We ran optB86b-vdW+U on TaSbO5 (space group Cmcm) and found that its mean electron mass is 0.47 electron masses.